Simulation summary

low-density amorphous structure of InGaZnO4 at 5.53 grams per cubic centimetre, Ga atom (bonded to 4 O; 2.80 Å from the defect) at an O vacancy holding one H (charge +1; as H on metal; the missing O was bonded to 1 In, 1 Ga and 1 Zn; nearest metals Ga at 1.7 Å, Zn at 2.0 Å, In at 2.3 Å, Ga at 2.8 Å and Ga at 3.3 Å)
functional: LAK on r²SCAN geometries
remark: such values missed their lab check; a learned potential made the glass; includes a lasting rearrangement of the glass
C_Q (e²qQ/h) of ⁷¹Ga: 16.2 MHz